Calculated properties

1. WMo3S6Se2 [No. 8], +4.5% biaxial strain in the (100) plane: r²SCAN+D3(BJ) E_strained − E_unstrained 58.85 meV/atom, average in-plane stress (σxx + σyy)/2 (tensile > 0) 10.69 GPa
2. ordered Ta1.5Nb0.5O5 [No. 38], -2.4% biaxial strain in the (001) plane: PET-OMAD-S+D3(BJ) (machine-learned potential) E_strained − E_unstrained 9.983 meV/atom, average in-plane stress (σxx + σyy)/2 (tensile > 0) -4.001 GPa